Calculations on SnTe$_{2}$ in Pa$\bar{3}$, No. 205 with r²SCAN (remark: doubtful: the average over energy may be far from the value at the Fermi level itself, and can even change the other way) yield an electronic DOS in a window of about ±0.4 eV centered on the Fermi energy of 0.445 states/eV per atom. With GGA-PBEsol, we obtain for W$_{3}$Ta$_{3}$Al$_{2}$ in Pmm2, No. 25 an electronic DOS in a window of about ±0.4 eV centered on the Fermi energy of 0.856 states/eV per atom, a G$_{H}$ of 91.47 GPa, a VRH Young's modulus of 241.8 GPa, a largest normal-mode wavenumber at the simulation cell's Brillouin-zone center of 335.2 cm⁻¹, a Poisson's ratio ν$_{H}$ in the Hill approximation of 0.322 and a polycrystalline longitudinal sound velocity of 4.842 km/s. With r²SCAN, we obtain for a neutral C interstitial in La5Pb3Se in P63/mcm (36-atom cell) an electronic DOS in a window of about ±0.4 eV centered on the Fermi energy of 0.531 states/eV per atom. Calculations on YbPdTl in P31m, No. 157 with HISS yield an electronic DOS in a window of about ±0.4 eV centered on the Fermi energy of 0.373 states/eV per atom. With r²SCAN, we obtain for Ta$_{4}$IrRhNi$_{16}$ in P$\bar{1}$, No. 2 (remark: doubtful: the average over energy may be far from the value at the Fermi level itself, and can even change the other way) an electronic DOS in a window of about ±0.4 eV centered on the Fermi energy of 0.978 states/eV per atom. Calculations on a neutral N antisite on the As site (N$_{As}$) (site 2 of 2) in GaAl$_{2}$N$_{2}$As in P3m1, No. 156 (48-atom simulation cell) with HISS yield an electronic DOS in a window of about ±0.4 eV centered on the Fermi energy of 0.045 states/eV per atom. Calculations on a neutral Hf antisite on the Y site (Hf$_{Y}$) in Y$_{2}$HfP$_{3}$ in I4/mmm, No. 139 (30-atom simulation cell) with HSE yield an electronic DOS in a window of about ±0.4 eV centered on the Fermi energy of 0.247 states/eV per atom. Calculations on Hf5Se9Te in P3m1 with rMS-RPBEl yield an electronic DOS in a window of about ±0.4 eV centered on the Fermi energy of 0.175 states/eV per atom.